Calculated properties

| Formula | Space group | Case | Theory | Remark | Result |
|---|---|---|---|---|---|
| β-Ga₂O₃(2̄01) capped with amorphous Al₂O₃ | - | Al atom (bonded to 2 F at 1.78 to 1.92 Å and 3 O at 1.78 to 1.83 Å; bonded to the added F; 0.6 Å into the amorphous Al2O3 from the interface) at an O vacancy with added 2 F (charge 0; 0.9 Å into the amorphous Al2O3 from the interface) in a stack | HSE06 | one small model of the interface; the glass has partly ordered | intrinsic-atomic-orbital (IAO) charge of Al (ground state) 1.38 e |
| non-crystalline In₂O₃ | - | O atom (bonded to 3 In at 2.10 to 2.12 Å), defect-free, quenched sample 7 | r2SCAN with semicore states | such values missed their lab check; a learned potential made the glass | quadrupole coupling C_Q of ¹⁷O 4.86 MHz |
| cubic Pt | Fm3̄m | Brᵢ migration | PBEsol + harmonic transition-state theory on rescaled r2SCAN geometries and vibrations | not checked against measurements; run without spin, though r2SCAN would give the crystal moments; the small cell strains the interstitial, raising its energy; the small cell strains the saddle, raising its energy; most of the impurity would be trapped at vacancies, so a measured diffusivity would be lower | log10 of the diffusivity in m²/s (100 °C) -13.4; log10 of the diffusivity in m²/s (400 °C) -10.3; log10 of the diffusivity in m²/s (800 °C) -8.8; activation energy of diffusion (Arrhenius slope at 400 °C) 0.52 eV; log10 of the diffusion prefactor D0 in m²/s (400 °C) -6.4 |
| amorphous In-Zn oxide (In:Zn = 1:5) | - | Zn atom (bonded to 4 O; 3.59 Å from the defect) at an O vacancy (charge 0; the missing O was bonded to 2 In and 2 Zn; nearest metals In at 1.7 Å, Zn at 1.9 Å, Zn at 2.1 Å, In at 2.9 Å and Zn at 3.2 Å) | HSE06 on r2SCAN geometries | such values missed their lab check; a learned potential made the glass; it may ionize in a larger cell; the sign means little, as η is near 1 | quadrupole coupling C_Q of ⁶⁷Zn -8.6 MHz |
| 4H-SiC (P63mc) with Te on 1.56% of the C sites (7.6×10²⁰ cm⁻³) | - | periodic array of neutral dopants, site beside 4 Si (hexagonal), at the undoped r2SCAN lattice, site symmetry m, no spin-orbit coupling | HSE06 on r2SCAN geometries | not checked against measurements; another form is close in energy, and other methods may prefer it | shift on doping of the lowest level into which the conduction band edge splits -1.171 eV; spectral weight of the lowest level into which the conduction band edge splits 12 %; shift on doping of the second-lowest level into which the conduction band edge splits -0.120 eV; spectral weight of the second-lowest level into which the conduction band edge splits 16 %; shift on doping of the third-lowest level into which the conduction band edge splits -0.028 eV; spectral weight of the third-lowest level into which the conduction band edge splits 58 % |
| silicon substituting for aluminum near the interface of amorphous Al₂O₃ on amorphous SiO₂ | - | 4.9 Å into the amorphous Al2O3 from interface 2, at a site bonded to 5 O | TASK | one site in one model; shallow levels aren't counted; includes a wider rearrangement of the stack | stable charge with the Fermi level at the VBM of amorphous Al2O3 1 e; stable charge with the Fermi level at the CBM of amorphous Al2O3 -1 e |
| glassy GeSe₂ | - | reaction Ge-Se + HBr → Ge-Br + H-Se of one molecule with one Ge-Se bond, at one 2.51 Å bond picked as typical, with the attacked Ge bonded to 3 Se and 1 Ge, and the leaving Se to 3 Ge at angles of 105° and 111° to the bond, with the molecule beside it, before it reacts | r2SCAN+rVV10 | a learned potential made the glass | Bader charge of the attacked Ge 0.74 e; Bader charge of the leaving Se -0.52 e; Bader charge of the molecule's Br -0.28 e; Bader charge of the transferred H 0.19 e |
| AlN(101̄0) with one NH₂ adsorbed at each top-layer Al site and one H at each top-layer N site | - | C atom (in C3H10AlN2O; bonded to H, O and 2 C) of the adsorbed product of the step N-AlMe(OiPr)* + N2H4 → N-Al(OiPr)(NHNH2)* + CH4 (earlier: AlMe2(OiPr) monomer binds at N-H and loses Me as CH4), coverage 1.08 per nm² | HSE06 ΔSCF on r2SCAN+rVV10 geometries | its lab check passed, but had no case like this; the product may have lower forms | core-level C 1s binding energy (from the vacuum level of the adsorbate-free surface, calibrated to one measured line) 290.95 eV |
| baddeleyite-type HfO₂ | - | pair made of a N-for-O substitution and interstitial Li, charge -1, spin 1/2, on the O site with 4 Hf at a mean 2.20 Å, about C1 symmetry, nucleus: O with 4 Hf at 2.10 to 2.27 Å, 2.22 Å from the atom with the most spin | HSE06 | this charge is never the stable one | isotropic ¹⁷O hyperfine coupling a -9.93 MHz; axial ¹⁷O hyperfine coupling b (A∥ = a + 2b) -7.80 MHz; net spin on the atom (in its Voronoi cell) 0.082 electrons; net s spin on the atom (in its PAW sphere) 0.001 electrons; net p spin on the atom (in its PAW sphere) 0.027 electrons |
| rock-salt MgO with 2 B in place of Mg and 2 N in place of O in a 16 f.u. cell | - | lowest arrangement found, stress-free, space group Cc, pseudocubic axes a ≤ b ≤ c | PBEsol on r2SCAN+rVV10 geometries | not checked against measurements; the rock-salt cell is probably only metastable | mean Born effective charge of N along a -1.97 e; mean Born effective charge of N along b -2.49 e; mean Born effective charge of N along c -2.01 e; mean Born effective charge of O along a -1.95 e; mean Born effective charge of O along b -1.93 e; mean Born effective charge of O along c -1.98 e |
| added germanium atom in amorphous silicon oxycarbide with 9% C and no H | - | charge +2, Fermi level at mid-gap, mean over cells' lowest sites | r2SCAN | not checked against measurements; the glass is a bond-switching model | solution energy (against bulk Ge) 2.90 eV; solution energy (against a free Ge atom) -0.98 eV |
| amorphous In-Zn-O with In:Zn = 2:1 | - | O atom (bonded to 2 In and 2 Zn at 1.89 to 2.19 Å), defect-free, quenched sample 5 | r2SCAN with semicore states | such values missed their lab check; a learned potential made the glass | quadrupole coupling C_Q of ¹⁷O 2.15 MHz |
| bare cubic TaN(100), distorted | - | I atom (bonded to Ta of the surface; one of 2 alike) of reacted SiI4 (split into I2Si (on Ta) and 2 × I (on Ta)), coverage 0.65 per nm² | r2SCAN ΔSCF on r2SCAN+rVV10 geometries | its lab check passed, but had no case like this; the thin slab distorts; the surface is metastable, as it has a lower form; the slab is probably too thin, so it may be 0.4 eV off; other products may be lower | core-level I 3d5/2 binding energy (from the Fermi level, calibrated to one measured line) 619.28 eV |
| freestanding anatase-phase (I41/amd) TiO₂ nanosheet with (101) faces and 6 cation layers | - | 2×1 cell, bare, doped with 2 Sc for Ti and 1 O vacancy per 39 Å² cell, dopants in the middle layers | r2SCAN on r2SCAN+rVV10 geometries | not checked against measurements | solution energy (taking up bixbyite Sc2O3 and giving off rutile TiO2) 0.875 eV per Sc; magnitude of the change on doping in the vacuum-level step 0.26 eV |
| cleavage of the Si-O bond of Si(OH)₂-O by HF with H₃O⁺ in aqueous solution, ring Si(OH)₂O(SiH₂O) (cluster model of strained SiO₂) | - | 3 further explicit waters, etchant at 1 mol/L, its parts already together, an alternative to the lowest path found, associative path | ωB97M-V/C-PCM//B3LYP-D4 | this method missed its lab check | Gibbs energy barrier at 25 °C (largest rise from the reactants or any minimum reached first) 33.8 kJ/mol |
| cubic Y₂O₃ | - | Mn-for-Y substitution, on the Y site with 6 O neighbours at a mean 2.28 Å, net spin 4 μB at charge +2 and 3 μB at charge +1 | HISS | the same atoms are lower as another defect; such values missed their lab check | vertical emission energy if radiative (electron capture at charge +2) 4.43 eV |
| 5-coordinated surface site of FeF₃ (011̄2) | - | reaction FeBr* + 2 F* → Fe vacancy + FeF2Br(g) at a top Fe atom (originally bonded to 5 F), 1.33 nm² cell | HSE06-D3(BJ)//r2SCAN+rVV10 | not checked against measurements; a state may be metastable | desorption energy of the etch product 4.12 eV |
| neighbouring pair of C_Se substitutions in the same Se sublayer of a free-standing 2H-WSe₂ monolayer | - | - | rev-vdW-DF2 | not checked against measurements | formation energy when neutral (from graphite and solid Se) 5.78 eV |
| interfacial Si replacing Co in the CSL-matched interface of Ti(0001) with B20 CoSi(001) | - | substituting for Co 0.8 Å from the interface plane, one antisite atom per 1.15 nm², matched at 6:15 surface cells, rotated by 0°, Ti strained by 3.4% and -0.5% | r2SCAN | not checked against measurements; an idealized interface, with no sites tried inside the Ti; the partner has distorted; r2SCAN probably overstates its magnetism; a lower, rearranged form isn't counted; may not be fully relaxed; the host has moments that may be an artifact; the interface was relaxed in a higher electronic state; the antisite atom relaxes over 1 Å off that site | segregation energy from a substitutional site in bulk CoSi (negative if bound) -1.75 eV |
| gas-phase protolysis Ru(dmpd)2 + HI → Ru(dmpd)I + Hdmpd | - | Hdmpd: 2,4-dimethyl-1,3-pentadiene, dmpd: 2,4-dimethylpentadienyl | transition-state theory with Eckart tunneling on ωB97M-V//ωB97X-D3(BJ) | this method missed its lab check on rates | log10 of the rate constant in cm³ molecule⁻¹ s⁻¹ (100 °C, high-pressure limit) -15.7; log10 of the rate constant in cm³ molecule⁻¹ s⁻¹ (200 °C, high-pressure limit) -15.3; log10 of the rate constant in cm³ molecule⁻¹ s⁻¹ (300 °C, high-pressure limit) -15.1; log10 of the rate constant in cm³ molecule⁻¹ s⁻¹ (400 °C, high-pressure limit) -14.9 |
| palladium adatom on a single layer of GaS in vacuum, with no substrate | - | - | rev-vdW-DF2 | the same atoms are lower as another defect; an unsure charge correction; such values missed their lab check | transition level above valence band (-1/-2) 2.84 eV; transition level below conduction band (-1/-2) -0.41 eV; transition level relative to the vacuum level (-1/-2) -3.60 eV |
| Si–Si oxidation by HO₂⁻(aq) in silicon modeled as the Si(SiH₃)(OH)₂-SiH₃ cluster | - | 2 further explicit waters, etchant at 1 mol/L, multistep oxidation | ωB97M-V/SMD//B3LYP-D4 | this method missed its lab check; the change with temperature is unreliable | Gibbs energy barrier at 80 °C (largest rise from the reactants or any minimum reached first) 24.7 kJ/mol; log10 of the Eyring rate per bond in s⁻¹ (80 °C, 1 mol/L of etchant) 9.2 |
| hydroxylated monoclinic ZrO₂(1̄11) surface (4.5 bridging OH/nm²) | - | Si atom (bonded to O and 3 C) of intact adsorbed SiMe3(OMe), coverage 0.75 per nm² | r2SCAN ΔSCF on r2SCAN+rVV10 geometries | its lab check passed, but had no case like this; a bond of the surface opens | core-level Si 2p3/2 binding energy (from the vacuum level of the adsorbate-free surface, calibrated to one measured line) 106.16 eV |
| gaseous Sb(SiH3)2 | - | name: bis(silyl)antimony | binary-encounter-Bethe (BEB) theory on G0W0 levels//ωB97X-D3(BJ) | not checked against measurements | total electron-impact ionization cross section at 10 eV 0.452 Å²; total electron-impact ionization cross section at 12 eV 1.70 Å²; total electron-impact ionization cross section at 15 eV 4.25 Å²; total electron-impact ionization cross section at 20 eV 8.20 Å²; total electron-impact ionization cross section at 30 eV 12.8 Å²; total electron-impact ionization cross section at 50 eV 15.0 Å² |